{"compound": "cubic AuCuSi", "space_group": "#216", "system": "neutral interstitial O, 24-atom supercell, referenced to the pure elements", "method": "vdW-DF2", "remark": "doubtful: it includes the strain energy of another functional's geometry", "ΔEf [eV]": -0.56}
{"compound": "tetragonal RuZnSn4", "space_group": "#140", "system": "Cu on the Ru site, substituted fraction x = 1/4", "method": "DFT-PBEsol", "remark": "doubtful", "substitution energy E_sub [eV]": 1.99}